{"compound": "monoclinic LuScIn4S8 (lutetium scandium indium sulfide)", "space_group": "C2/m, no. 12", "system": "-3% biaxial strain in the (010) plane", "method": "r2SCAN", "average volume per atom [Å^3/atom]": 23}
{"compound": "hexagonal Y3CuPbS7 (yttrium copper lead sulfide)", "space_group": "P6_3, no. 173", "method": "HSE06", "calculated smallest direct gap [eV]": 1.568}